Simulation summary

Sr₃ScFeO₆ [R3̄c, #167]
functional: PBE+U
maximum site-projected spin moment: 4.230 μ_B

FeTe [Cmme, #67], under biaxial strain of +2.4% in the (001) plane
functional: r2SCAN+rVV10
maximum site-projected spin moment: 2.820 μ_B
experiment: unstrained FeTe (P4/nmm): ordered moment = 2 μB (for Fe, approximate, slightly off-stoichiometric)

BaSrMnWO6 [F-43m]
functional: PBEsol+U
maximum site-projected spin moment: 4.481 μ_B

Sr2FeP3 [P21/c]
functional: PBE
maximum site-projected spin moment: 1.750 μ_B